First-principles data

When the reaction O-W(NtBu)2(NMe2)* + H2O2 → O-W(NtBu)2(OOH)* + HNMe2 (co-reactant's ligand exchange; following O-H* + W(NtBu)2(NMe2)2 → O-W(NtBu)2(NMe2)* + HNMe2; the grafted W is bonded to one O of the surface) on α-cristobalite SiO$_{2}$(101) surface with 4.9 single silanol groups/nm² (1.63 nm² cell) is calculated with transition-state theory on HSE06-D3(BJ)//r²SCAN+rVV10 (remark: r2SCAN+rVV10 missed its lab check on barriers; the products lie above the transition state), the log10 of the rate constant (s⁻¹) for reaction from the adsorbed state at 300 °C is 6.6 and the log10 of the rate constant (s⁻¹) for reaction from the adsorbed state at 400 °C is 7.4.
When an N atom (in C8H25N4Sn; bonded to 2 C and Sn; one of 2 alike) of reacted Sn(NMe2)4 (turned into C8H25N4Sn (with H from the slab, on Hf and N)) on HfO$_{2}$(001) (monoclinic, aminated, 3.8 bridging NH$_{2}$ + 3.8 bridging OH per nm²) (coverage 0.95 per nm²) is calculated with r²SCAN on r²SCAN+rVV10 geometries (remark: the surface is metastable, as it has a lower form; other products may be lower), the ground-state partial charge on N from Bader analysis is -1.28 e, the Bader charge of N with the core hole (hole charge included) is -1.20 e, the number of electrons gained by the adsorbate on core-hole formation from Bader analysis, which overestimates the charge transfer is 0.16 and the initial-state ΔBE(N 1s) range across like atoms (max − min) is 0.29 eV.
We ran LAK on r²SCAN geometries on an O atom (of a hydroxyl; neighbours In at 2.11 Å (which has 6 O), In at 2.29 Å (6 O), In at 2.38 Å (6 O); H at 0.980 Å; 0.98 Å from the defect) at interstitial H (charge +1; as a hydroxyl; nearest metals In at 2.4 Å, In at 2.6 Å, In at 2.7 Å, Ga at 2.8 Å and Ga at 2.8 Å) in amorphous indium gallium zinc oxide with an atomic ratio of In:Ga:Zn = 4:1:1 (remark: such values missed their lab check; a learned potential made the glass; includes a lasting rearrangement of the glass) and found that its electric quadrupole coupling constant C_Q of the O-17 nucleus is -5.55 MHz and its electric-field-gradient (EFG) asymmetry η is 0.48.
We ran PBEsol ΔSCF on r²SCAN+rVV10 geometries on a C atom (bonded to O and 2 C, and to Pd of the surface; C-O 1.35 Å, C-C 1.43 to 1.52 Å, C-surface Pd 2.16 Å) of intact adsorbed hexafluoroacetylacetone (enol) on bare Pd(111) (coverage 0.95 per nm²) (remark: its lab check passed, but had no case like this) and found that its C 1s binding energy (referenced to the Fermi level, calibrated to one measured line) is 286.00 eV.
When the reaction 2 MoOCl4(g) + 2 SiH3CH3(g) → MoSi2(s) + MoO2Cl2(g) + 3 Cl2(g) + 3 H2(g) + 2 CH3(g) is calculated with rev-vdW-DF2 (remark: this method missed its lab check, putting depositions too far uphill), the reaction energy from total electronic energies is 8.87 eV, the Gibbs free energy change at 200 °C for gaseous reactants and products each at 1 bar is 5.54 eV, the Gibbs free energy change at 300 °C for gaseous reactants and products each at 1 bar is 4.94 eV and the Gibbs free energy change at 400 °C for gaseous reactants and products each at 1 bar is 4.33 eV.
When an O atom (bonded to 3 In at 2.07 to 2.17 Å) in amorphous indium gallium zinc oxide with an atomic ratio of In:Ga:Zn = 10:1:1 (defect-free, quenched sample 7) is calculated with r2SCAN (remark: such values missed their lab check; a learned potential made the glass), the electric quadrupole coupling constant C_Q of the O-17 nucleus is 5.33 MHz and the electric-field-gradient (EFG) asymmetry η is 0.40.
When rhenium on the silicon site (Re$_\text{Si}$) in beta-silicon nitride (charge +2, spin 1/2, about Cs symmetry, nucleus: Si with 4 N at 1.71 to 1.79 Å, 3.17 Å from the atom with the most spin) is calculated with HSE06, the N↑ − N↓ in the atom's Voronoi cell is 0.007 electrons, the site-projected net spin of s character (PAW sphere) is 0.002 electrons, the site-projected net spin of p character (PAW sphere) is 0.005 electrons and the d-orbital spin population in the atom's PAW sphere is 0.001 electrons.
We ran RPBE on rescaled r²SCAN geometries on cleavage through a sheet of interstitial N in the (111) plane of Ir in Fm-3m (3.91 N per nm² or 1 per 4 primitive cells of the plane, neutral cell, cut between atomic planes 2.22 Å apart) (remark: not checked against measurements) and found that its relaxed ΔW$_{sep}$ per N atom (bulk-to-surface E$_{seg}$, negative if embrittling) is -2.95 eV, its relaxed (W$_{sep}$ − W$_{sep}$,pure)/W$_{sep}$,pure is -43.5 % and its relaxed cleavage energy (sum over both faces) is 2.35 J m⁻².
When a parallel bilayer of Bi2Te3 in AbCaB AbCaB stacking (sites lettered from the bottom, anions in capitals) is calculated with LDA (remark: not checked against measurements), the calculated band gap E$_{g}$ is 0.60 eV.
When the exchange reaction ScBr$_{3}$(g) + SiCl$_{4}$(g) → ScBr$_{2}$Cl(g) + SiBrCl$_{3}$(g) is calculated with PBE0-D3(BJ)//ωB97X-D3(BJ) (remark: not checked against measurements), the ΔH‡(298 K) relative to separated reactants on the singlet surface is 34.9 kJ/mol.
When Sn on Zn's site in ZnTe in F-43m (neutral, Sn relaxed off the site, like an interstitial beside a vacancy, 1e20 defects/cm³) is calculated with PBEsol (partly with r²SCAN force constants) + T-matrix and Boltzmann transport (remark: the same calculation in r2SCAN missed its lab check), the lattice thermal conductivity κ$_{L}$ at room temperature for a boundary mean free path of 20 nm is 2.05 W/(m·K), the lattice thermal conductivity κ$_{L}$ at room temperature for a boundary mean free path of 100 nm is 3.53 W/(m·K) and the lattice thermal conductivity κ$_{L}$ at room temperature for a boundary mean free path of 1000 nm is 5.90 W/(m·K).
When the reaction AsH3(g) → AsH2* + H* (dissociative adsorption; AsH2 goes to the In atom and H to the As atom) at two bonded surface atoms (bare In and bare As) on clean InAs(110) surface (1.57 nm² cell) is calculated with RPBE//r²SCAN+rVV10 (remark: r2SCAN+rVV10 missed its lab check on barriers), the barrier height referenced to the adsorbed state is 1.17 eV, the transition state energy with respect to the isolated reactants is 1.13 eV and the activation energy of the reverse reaction is 1.27 eV.
When the reaction Te(C2H5)2(g) → TeC2H5* + C2H5* (dissociative adsorption; TeC2H5 goes to the Ga atom and C2H5 to the P atom) at two bonded surface atoms (bare Ga and bare P) on clean GaP(110) surface (1.25 nm² cell) is calculated with transition-state theory on rev-vdW-DF2//r²SCAN+rVV10 (remark: r2SCAN+rVV10 missed its lab check on barriers), the log10 of the rate constant (s⁻¹) for reaction from the adsorbed state at 400 °C is 1.0, the log10 of the rate constant (s⁻¹) for reaction from the adsorbed state at 550 °C is 3.3 and the log10 of the rate constant (s⁻¹) for reaction from the adsorbed state at 700 °C is 5.0.
When interstitial hydrogen neighboring vanadium on the silicon site in 4H-silicon carbide (on the hexagonal site of Si, net spin 2 μB at charge 0 and 1 μB at charge -1, in a metastable form at charge 0) is calculated with HSE06 (remark: a lower electronic state was found; such energies were too low in their lab check), the Franck-Condon photoionization energy for electron release from charge -1 is 2.85 eV and the E$_{em}$ for hole capture at q = -1 (vertical, if radiative) is 0.29 eV.
We ran HSE06 on r²SCAN geometries on a Ga atom (bonded to 6 O; to 4 O without the defect; 3.72 Å from the defect) at interstitial H (charge -1; as H on metal; nearest metals In at 1.8 Å, In at 2.0 Å, Ga at 2.4 Å, Ga at 3.3 Å and Ga at 3.6 Å) in amorphous In-Ga mixed oxide with a molar In-to-Ga ratio of 2:1 (remark: such values missed their lab check; a learned potential made the glass; usually not the lowest form at this charge) and found that its ⁷¹Ga QCC (C_Q) is 19.3 MHz.
When a Zn atom (bonded to 4 O; 3.58 Å from the defect) at an O vacancy holding two H (charge +2; as one H on metal and a hydroxyl; the missing O was bonded to 2 In and 2 Zn; nearest metals Zn at 1.9 Å, Zn at 1.9 Å, In at 2.6 Å, In at 2.9 Å and Zn at 3.3 Å) in amorphous In-Zn mixed oxide with a molar In-to-Zn ratio of 1:5 is calculated with r2SCAN (remark: such values missed their lab check; a learned potential made the glass), the ⁶⁷Zn quadrupole coupling constant (C_Q) is 30.3 MHz and the electric-field-gradient (EFG) asymmetry η is 0.52.